DFT results

At the PBEsol level, a nanosheet of GaAl2In3S3Se3 (remark: doubtful) shows an electron affinity of 3.61 eV.
According to LAK, a nanosheet of ordered In0.5Ga0.5S0.5Se0.5 (remark: doubtful) has an electron affinity of 3.94 eV.
According to PBEsol, the Si2CN4(100) surface in Aea2 (8.3 Å thick film) has an electron affinity of 2.95 eV.
At the PBE level, the wurtzite GaAs(10-10) surface (7.0 Å thick film) shows an electron affinity of 3.90 eV. In the lab, GaAs (F-43m) shows an electron affinity of 4.07 eV (300 K).
According to PBEsol, the MgCaGe2Si2(11-20) surface in R3m (7.7 Å thick film) has an electron affinity of 3.95 eV.
According to PBE, a (001) film of SiO2 (about 9 Å thick) has an electron affinity of 4.57 eV.
At the PBEsol level, the Bi3SbSe2Te4(010) surface in Cm (6.4 Å thick film) shows an electron affinity of 4.71 eV.
At the HSE06@PBE level, the TaAlO4(110) surface in I4_1md (4.6 Å thick film) shows an electron affinity of 3.62 eV.
According to PBE, the (010) surface of Ga3AlP2As2 in Cm (8.0 Å film) has an electron affinity of 4.05 eV.
At the PBE0@PBE level, a (10-10)-cut slab of ZnSe (approximately 10 Å thick, with O on the outermost Se sites) shows an electron affinity of 3.96 eV.
At the revPBE level, the hexagonal GaP(10-10) surface (6.7 Å thick film) shows an electron affinity of 3.70 eV. Measurements on GaP (cubic, F-43m) find an electron affinity of 4 eV.
At the WC level, the zinc blende Si0.5Ge0.5(110) surface (H-terminated 4.0 Å slab) shows an electron affinity of 2.94 eV.
According to r²SCAN, the PbSiGe2(100) surface in Pmn2_1 (8.4 Å thick film) has an electron affinity of 4.48 eV.
At the HSE06 level, the ordered PbTe0.25S0.25Se0.5(110) surface in P4mm (12.3 Å thick film) shows an electron affinity of 3.42 eV.
According to LDA, the SnGe2Se3(010) surface in Cm (6.0 Å thick film) has an electron affinity of 4.29 eV.
At the HSE06 level, the (11-20) surface of CuPt-ordered GaAlAs2 in R3m (4.0 Å film) shows an electron affinity of 3.45 eV.
At the rSCAN level, the (001) surface of monoclinic ZrO2 in P21/c (10.6 Å film) shows an electron affinity of 3.20 eV. As measured, ZrO2 (phase not stated) has an electron affinity of 2.4 eV.
According to r²SCAN, the (001) surface of AgReO4 in I41/a (8.7 Å film) has an electron affinity of 4.97 eV.
At the PBEsol level, the Zn2MgSe3(11-20) surface in P3m1 (6.1 Å thick film) shows an electron affinity of 3.60 eV.
According to RPBE, the ordered Cd0.5Zn0.5S(11-20) surface in P3m1 (3.9 Å thick film) has an electron affinity of 3.19 eV.
According to HSE06@PBE, a nanosheet of CdCaBr4 in P2/m (1-layer-thick film) has an electron affinity of 3.65 eV.
At the HSE06@PBE level, a nanosheet of SnPbO2 in P4mm (thickness of 3 layers) (remark: doubtful) shows an electron affinity of 5.07 eV.
According to HSEsol, a nanosheet of Sc3SbTe6 has an electron affinity of 4.88 eV.
According to PBE, the zinc blende SiC(110) surface (H-terminated 13.9 Å slab) has an electron affinity of 3.39 eV.
At the r²SCAN level, the ordered Ga0.5Al0.5As0.5P0.5(010) surface in Cm (11.8 Å thick film) shows an electron affinity of 4.18 eV.
According to PBE, the AlYO3(11-20) surface in R-3c (8.0 Å thick film) has an electron affinity of 2.48 eV.
According to HSE06@PBE, the ordered Mg0.75Zn0.25O(100) surface in I4/mmm (4.3 Å thick film) has an electron affinity of 2.40 eV.
At the PBE level, the ordered Mg0.5Cd0.5S(11-20) surface in P3m1 (6.2 Å thick film) shows an electron affinity of 3.67 eV.
According to PBE+D3(BJ), a nanosheet of HfSSe in P-3m1 (thickness of 2 layers) has an electron affinity of 5.05 eV.
At the PBE+D3(BJ) level, a nanosheet of 1T-SnS2 (thickness of 4 layers) shows an electron affinity of 5.22 eV. Measurements on SnS2 (P-3m1) find an electron affinity of 4.16 eV (single crystal, 300 K, slight surface contamination, possible band bending, XPS and IPES).
At the PBE level, the (0001) surface of TiGe in P63/mmc (7.6 Å film) shows an electron affinity of 4.41 eV.
At the PBE level, the GaCuSSe(11-20) surface in P3m1 (5.9 Å thick film) shows an electron affinity of 4.49 eV.